Calculated properties

Compound; System; Method; Result
GeI2; neutral I-on-Ge antisite in a sheet, 36-atom cell; GGA-PBE; "geometric thickness (center to center of the outermost atoms) 3.769 Å; avg. 1NN radial relaxation around the defect (+ outward, − inward) 0.344 Å; max. displacement of host atoms 0.353 Å"
InTe; I_Te defect in a sheet, 25% I doping; GGA-PBE; "geometric thickness (center to center of the outermost atoms) 5.949 Å; ⟨d_NN⟩ (dopant site, 3-fold coordination) 3.122 Å; per-atom area change ΔA/A_0 5.649 %"
C; B_C defect in a sheet, 5.56% B doping; GGA-PBE; "geometric thickness (center to center of the outermost atoms) 0.000 Å; ⟨d_NN⟩ (dopant site, 3-fold coordination) 1.495 Å; per-atom area change ΔA/A_0 1.896 %"
LuLaTe6; neutral V_La defect in a sheet, supercell of 32 atoms; GGA-PBE; "geometric thickness (center to center of the outermost atoms) 9.318 Å; avg. 1NN radial relaxation around the defect (+ outward, − inward) -0.028 Å; max. displacement of host atoms 0.077 Å"
GeS; Sb substituting for S in a sheet, 12.5% Sb; r²SCAN; "geometric thickness (center to center of the outermost atoms) 3.133 Å; ⟨d_NN⟩ (dopant site, 3-fold coordination) 2.759 Å; per-atom area change ΔA/A_0 -2.861 %"
ordered W0.5Mo0.5S2; In_Mo defect in a sheet, in-plane strain ε_xx = ε_yy = +1%, 25% In; GGA-PBEsol; "geometric thickness (center to center of the outermost atoms) 3.191 Å; ⟨d_NN⟩ (dopant site, 6-fold coordination) 2.571 Å; per-atom area change ΔA/A_0 0.000 %"
Sb2STe2; neutral V_Sb defect (3-fold site) in a sheet, supercell of 35 atoms; GGA-PBEsol; "geometric thickness (center to center of the outermost atoms) 7.323 Å; avg. 1NN radial relaxation around the defect (+ outward, − inward) 0.580 Å; max. displacement of host atoms 0.611 Å"
ordered Sb2S1.5Te1.5; neutral S_Te defect (site 1 of 3) in a sheet, supercell of 20 atoms; GGA-PBE; "geometric thickness (center to center of the outermost atoms) 7.185 Å; avg. 1NN radial relaxation around the defect (+ outward, − inward) -0.142 Å; max. displacement of host atoms 0.352 Å"
ordered GeS0.5Se0.5; neutral S_Se defect in a sheet, supercell of 32 atoms; GGA-PBE; "geometric thickness (center to center of the outermost atoms) 2.551 Å; avg. 1NN radial relaxation around the defect (+ outward, − inward) -0.051 Å; max. displacement of host atoms 0.104 Å"
WSeTe; neutral W-on-Se antisite in a sheet, 36-atom cell; r²SCAN; "geometric thickness (center to center of the outermost atoms) 3.541 Å; avg. 1NN radial relaxation around the defect (+ outward, − inward) 0.102 Å; max. displacement of host atoms 0.129 Å"
ordered PbSnI1.5Br2.5; isolated sheet; GGA-PBE; geometric thickness (center to center of the outermost atoms) 3.884 Å
Bi2InSbTe6; neutral Sb_Bi defect (site 1 of 2) in a sheet, supercell of 20 atoms; GGA-PBEsol; "geometric thickness (center to center of the outermost atoms) 7.319 Å; avg. 1NN radial relaxation around the defect (+ outward, − inward) -0.052 Å; max. displacement of host atoms 0.079 Å"
BP; neutral P vacancy in a sheet, 32-atom cell; GGA-PBE; "geometric thickness (center to center of the outermost atoms) 0.000 Å; avg. 1NN radial relaxation around the defect (+ outward, − inward) -0.079 Å; max. displacement of host atoms 0.079 Å"
Ga2TeSe; neutral Ga vacancy (next to 1 Ga and 3 Se) in a sheet, 36-atom cell; GGA-PBEsol; "geometric thickness (center to center of the outermost atoms) 5.089 Å; avg. 1NN radial relaxation around the defect (+ outward, − inward) -0.635 Å; max. displacement of host atoms 1.745 Å"
ordered AlSe0.5S0.5; neutral V_Al defect (next to 1 Al and 3 Se) in a sheet, supercell of 36 atoms; GGA-PBEsol; "geometric thickness (center to center of the outermost atoms) 5.027 Å; avg. 1NN radial relaxation around the defect (+ outward, − inward) -0.714 Å; max. displacement of host atoms 1.081 Å"
HfSeTe; Cl_Te defect in a sheet, 8.33% Cl doping; GGA-PBE; "geometric thickness (center to center of the outermost atoms) 3.418 Å; ⟨d_NN⟩ (dopant site, 3-fold coordination) 2.707 Å; per-atom area change ΔA/A_0 -0.803 %"